DFT results

We ran r2SCAN meta-GGA on Zn at the Σ3 (111)[1-10] symmetric tilt grain boundary (coherent twin) in fcc Cu (substituting for Cu, 3.01 solute atoms per nm²) (remark: the solute's site lies off the boundary plane) and found that its shortest Zn-Cu distance is 2.53 Å, its Bader charge of the Zn solute is 0.24 e and its expansion normal to the boundary, relative to the clean one is 0.03 Å.